Zr5AlC6 (C2/m, monoclinic) by PET-MAD-S 1.6 (machine-learned potential) -> shear modulus (Hill average) 145.0 GPa, Young's modulus (Hill average) 349.6 GPa, Poisson's ratio (Hill average) 0.206, longitudinal speed of sound in a polycrystal 8.048 km/s, transverse speed of sound in a polycrystal 4.899 km/s, elastic Debye temperature 690.2 K
Li7Co (Fm-3m, cubic) by HSE06 (remark: not the ground state; doubtful) -> volume 18.0 Å³/atom